Computed values

transition-state theory on rev-vdW-DF2//r²SCAN+rVV10 run on Ru(0001) (clean surface), reaction AlEt3 → AlEt2* + Et* (AlEt3 = triethylaluminium) at a full inhibitor layer of aniline (bound by aniline → C6H6N* + ½ H2; 1.9 per nm²), 1.57 nm² supercell, gas pressure 10 Pa (remark: not checked against measurements; from a constrained structure, not a true saddle; with estimated vibrations) finished: Arrhenius Ea of the reaction from the adsorbed state at 250 °C = 0.66 eV, log10 of the surface reaction rate constant relative to the adsorbed state, k in s⁻¹, T = 250 °C = 6.7, log10(k_rev/s⁻¹) at 250 °C = 1.1, log10 of the reactive sticking probability at 250 °C = 0.0
PW6B95-D3(BJ)//ωB97X-D3(BJ) run on the gas-phase oxidative addition Ir(acac)(CO)2 + CH3CH2I → Ir(C2H5)(acac)I(CO)2, acac: acetylacetonate (remark: the same calculation in ωB97M-V missed its lab check on transition metals' reaction enthalpies; the path may end in a higher isomer of the product) finished: enthalpy change of the reaction at 298 K = -60.9 kJ/mol